Simulation summary

Crystal & System & Method & Remark & Result \\
\hline
CoSi$_2$(111) (bare, Si-Co-Si termination) & C atom (bonded to F and 2 C; one of 2 alike) of intact adsorbed hexafluorobutadiene, adsorbed at an areal density of 0.91/nm² & r2SCAN+rVV10 & at best metastable, as a reacted form is lower & bond length C-F 1.34 Å; shortest bond length C-C 1.34 Å; longest bond length C-C 1.50 Å; height above the adsorbate-free surface's top heavy atom 2.4 Å \\
amorphous SiO2 with 4.1 Si-CH3 per nm² & C atom (in C4F5; bonded to F and 2 C) of reacted hexafluorobutadiene (split into C5H3F5 (with CH3 from the slab, with no bond to the surface) and F (on Si)), coverage 0.69 per nm² & r2SCAN+rVV10 & one small patch, and a learned potential made the glass; other products may be lower & bond length C-F 1.30 Å; shortest bond length C-C 1.31 Å; longest bond length C-C 1.43 Å; height above the adsorbate-free surface's top heavy atom -0.2 Å \\
clean ($\bar{1}$11)-oriented monoclinic ZrO$_2$ surface & C atom (in C4F4; bonded to F and C, and to O of the surface) of reacted hexafluorobutadiene (split into C4F4 (on O and Zr) and 2 × F (on Zr)), adsorbed at an areal density of 0.75/nm² & r2SCAN+rVV10 & other products may be lower & bond length C-F 1.30 Å; bond length C-C 1.44 Å; bond length C-O (to the surface) 1.23 Å; height above the adsorbate-free surface's top heavy atom 1.4 Å \\
bare Rh(111) & C atom (bonded to 3 F, and to Rh of the surface) of intact adsorbed CF3, coverage 1.01 per nm² & r2SCAN+rVV10 & - & bond length C-F 1.36 Å; bond length C-Rh (to the surface) 2.01 Å; height above the adsorbate-free surface's top heavy atom 2.1 Å \\
bare MgO(100) & C atom (bonded to 2 F, and to O and Mg of the surface) of intact adsorbed CF2, coverage 0.71 per nm² & r2SCAN+rVV10 & at best metastable, as a reacted form is lower & bond length C-F 1.45 Å; bond length C-O (to the surface) 1.40 Å; bond length C-Mg (to the surface) 2.14 Å; height above the adsorbate-free surface's top heavy atom 1.3 Å \\
Si$_{0.5}$Ge$_{0.5}$(100)-(2×1) slab whose dimer atoms each carry one H & C atom (in CF2; bonded to 2 F, and to Si and Ge of the surface) of reacted CF2 (inserted into a surface Ge-Si bond), adsorbed at an areal density of 0.82/nm² & r2SCAN+rVV10 & one random arrangement of the alloy; other products may be lower & bond length C-F 1.39 Å; bond length C-Si (to the surface) 1.94 Å; bond length C-Ge (to the surface) 2.03 Å; height above the adsorbate-free surface's top heavy atom 1.0 Å \\